First-principles data

According to DFT-HSE06, a H interstitial defect in Hf1 O2 (space group Pca21) has a M_tot (q = +1) of 0 μ_B and a M_tot (q = -1) of 0 μ_B.